{"compound": "orthorhombic In3GaN4", "space_group": "#31", "method": "HSE06 hybrid DFT", "theoretical Eg (direct) [eV]": 1.16, "bandgap calculated with spin–orbit coupling (SOC) [eV]": 1.16}
{"compound": "trigonal B2TeF6", "space_group": "#152", "method": "HSE06 hybrid DFT", "theoretical Eg (direct) [eV]": 2.68}
{"compound": "LiAgSiTe3", "space_group": "Cc", "method": "HSE06 hybrid DFT", "theoretical Eg (direct) [eV]": 1.84, "bandgap calculated with spin–orbit coupling (SOC) [eV]": 1.62}
{"compound": "orthorhombic CuHgBe2AlTe5", "space_group": "#21", "method": "HSE06 hybrid DFT", "theoretical Eg (direct) [eV]": 1.96, "bandgap calculated with spin–orbit coupling (SOC) [eV]": 1.67}
{"compound": "monoclinic Ca2MnN2", "space_group": "#12", "method": "HSE06 hybrid DFT", "theoretical Eg (direct) [eV]": 0.65}
{"compound": "KNH2", "space_group": "P21/m", "method": "vdW-DF3-opt2", "theoretical Eg (direct) [eV]": 2.16}
{"compound": "trigonal Hf4Sb2Te3S8", "space_group": "#143", "method": "HSE06 hybrid DFT", "theoretical Eg (direct) [eV]": 0.52, "bandgap calculated with spin–orbit coupling (SOC) [eV]": 0.27}
{"compound": "trigonal BaCaAl4Si4O16", "space_group": "#147", "method": "HSE06 hybrid DFT", "theoretical Eg (direct) [eV]": 6.63}
{"compound": "hexagonal HgMoTe2", "space_group": "#194", "method": "HSE06 hybrid DFT", "theoretical Eg (direct) [eV]": 1.12}
{"compound": "chalcopyrite ZnSnAs2", "method": "HSE06 hybrid DFT", "theoretical Eg (direct) [eV]": 0.67, "bandgap calculated with spin–orbit coupling (SOC) [eV]": 0.56, "mass density [g cm⁻³]": 5.44, "energy relative to competing phases [meV/atom]": -84, "lab value": "band gap 0.73 eV (chalcopyrite, 300 K), band gap 0.73 eV, density 5.53 g/cm³ (chalcopyrite, pycnometric)"}
{"compound": "orthorhombic CuBeAlSiPN5", "space_group": "#20", "method": "r2SCAN meta-GGA", "theoretical Eg (direct) [eV]": 2.38}
{"compound": "trigonal TiSi2N4", "space_group": "#164", "method": "HSE06 hybrid DFT", "theoretical Eg (direct) [eV]": 2.81, "mass density [g cm⁻³]": 3.50}
{"compound": "tetragonal CuGaSnS4", "space_group": "#82", "method": "HSE06 hybrid DFT", "theoretical Eg (direct) [eV]": 2.22, "bandgap calculated with spin–orbit coupling (SOC) [eV]": 2.22, "mass density [g cm⁻³]": 4.07, "energy relative to competing phases [meV/atom]": 30}
{"compound": "karrooite (MgTi2O5)", "space_group": "#63", "method": "HSE06 hybrid DFT", "theoretical Eg (direct) [eV]": 4.53, "lab value": "band gap 3.4 eV (pseudobrookite)"}
{"compound": "La2CoO4", "space_group": "I4/mmm", "method": "r2SCAN meta-GGA", "theoretical Eg (direct) [eV]": 1.49}
{"compound": "tetragonal BaPbS2", "space_group": "#141", "method": "HSE06 hybrid DFT", "theoretical Eg (direct) [eV]": 2.43}